Computed values

Na2Sn5Br12 (C2/m) by r2SCAN+rVV10 => nearest-neighbour bond length d(Sn–Br) 2.74 angstrom, nearest-neighbour bond length d(Na–Br) 2.84 angstrom
MnSrO<sub>2</sub>Br (#63) by r2SCAN+U shifted to the HSE06 gap => direct absorption edge (α = 1 μm⁻¹) 4.96 eV, calculated offset of the absorption onset above the band gap 0.08 eV, direct absorption edge (α = 10 μm⁻¹) 5.50 eV, absorption coefficient at 589 nm from direct transitions 0.00 per μm, photovoltaic efficiency limit of a 0.5 μm film from direct optical transitions 0.0 %
C14H18Ag2Br4N2 (P21/c) by r2SCAN+rVV10 => E<sub>hull</sub> 157 meV per atom, cohesive energy (E<sub>coh</sub>) 4.44 eV per atom, volumetric mass density 2.57 g/cc
Ba4TeS3 (Cmmm) by r2SCAN+SOC => valence-band spin splitting 0.00 meV, valence-band spin-splitting coefficient α 0.00 eV Å, conduction-band spin splitting 0.00 meV, conduction-band spin-splitting constant α 0.00 eV Å
GdTl<sub>9</sub>Te<sub>6</sub> (#87), Gd-155 Mossbauer data by r2SCAN+rVV10 => Gd isomer shift relative to the SmPd<sub>3</sub> source 0.52 mm/s, Gd quadrupole coupling constant -2.68 mm/s, EFG tensor eigenvalue V<sub>zz</sub> for Gd -6.09 ×10²¹ V/m², EFG asymmetry (Gd) 0.00
C<sub>14</sub>H<sub>13</sub>Cl<sub>2</sub>NO<sub>4</sub> (#2) by r2SCAN+SOC => r2SCAN gap with SOC 4.32 eV
Al<sub>2</sub>AuCo (#123) by DFT-r2SCAN => partial DOS of Co 3d states at E<sub>F</sub> per eV and Co atom 0.21, partial DOS of Au 5d states at E<sub>F</sub> per eV and Au atom 0.056, partial DOS of Al 3p states at E<sub>F</sub> per eV and Al atom 0.13
Au<sub>3</sub>AgLa<sub>2</sub> (#69) by DFT-r2SCAN => optical dielectric constant (real part, 633 nm) -7.7, imaginary permittivity ε″ at 633 nm 7.5
Ca2GeN2 (P42/mbc) by DFT-HSE06 => calculated direct gap E<sub>g</sub>^dir 0.07 eV, calculated E<sub>gap</sub> with SO coupling 0.07 eV, calculated minimum vertical band gap in the presence of SOC 0.07 eV
Al<sub>5</sub>Ni<sub>2</sub>Hf<sub>4</sub> (#10) by DFT-r2SCAN => optical dielectric constant (real part, 633 nm) 1.5, imaginary permittivity ε″ at 633 nm 23
CdYIO<sub>6</sub> (#163) by DFT-r2SCAN => Y 4d orbital occupancy per atom 1.1, occupied Y 4d band centre relative to the VBM -2.76 eV, Cd 4d orbital occupancy per atom 9.9, occupied Cd 4d band centre relative to the VBM -6.22 eV, I 5p orbital occupancy per atom 1.4, occupied I 5p band centre relative to the VBM -5.94 eV
Ga<sub>6</sub>Ir<sub>4</sub>La (#187) by DFT-r2SCAN => average La Bader charge 1.62 e, average Ir Bader charge -1.25 e, average Ga Bader charge 0.56 e
C<sub>3</sub>H<sub>13</sub>CaO<sub>11</sub>P (#4) by r2SCAN+rVV10 => formation energy -1.30 eV per atom
RaSiO<sub>3</sub> (#19) by r2SCAN+SOC => valence-band spin splitting 38 meV, valence-band spin-splitting coefficient α 0.32 eV Å, conduction-band spin splitting 0.00 meV
Mo<sub>2</sub>V<sub>5</sub>Ti<sub>2</sub> (#12) by DFT-r2SCAN => resistivity–mean free path product along the worst axis 21.8 ×10⁻¹⁶ Ω m²
Ca3Pt4Si4 (Immm) by DFT-r2SCAN => average Ca Bader charge 1.45 e, average Pt Bader charge -1.59 e, average Si Bader charge 0.51 e
La<sub>3</sub>As<sub>2</sub>O<sub>7</sub>Br (#136) by DFT-r2SCAN => magnitude of C<sub>Q</sub>(Br) 22.3 MHz, highest ν<sub>NQR</sub>(Br) 11.4 MHz
Ba3ZrRuO7 (I4mm) by DFT-r2SCAN => O 2p orbital occupancy per atom 5.0, centre of gravity of the occupied O 2p states with respect to the Fermi energy -3.62 eV
C<sub>18</sub>H<sub>24</sub>MgN<sub>2</sub>O<sub>10</sub> (#2) by r2SCAN+rVV10 => hole effective mass along [100] 1.2 m0, effective mass of holes at 14° to the ac-plane normal 23 m0
GaZn<sub>2</sub>Ir<sub>3</sub> (#65) by DFT-r2SCAN => N(E<sub>F</sub>) including spin-orbit coupling 0.35 per eV per atom
VFeTl<sub>2</sub>F<sub>6</sub> (#139) by r2SCAN+U => m<sub>n</sub>* parallel to the (001) plane 0.51 m0, electron effective mass along the c axis 0.41 m0
Y3MgIn2 (P4/mmm) by DFT-r2SCAN => K<sub>0</sub> 57 GPa
ScSnF5 (Immm) by DFT-r2SCAN => elastic stiffness C11 178 GPa, elastic stiffness C12 53.9 GPa, elastic stiffness C13 18.7 GPa, elastic stiffness C22 88.9 GPa, elastic stiffness C23 16.2 GPa, elastic stiffness C33 220 GPa
GaPd<sub>8</sub>Ge<sub>2</sub> (#12) by DFT-r2SCAN => calculated E<sub>gap</sub> 0.00 eV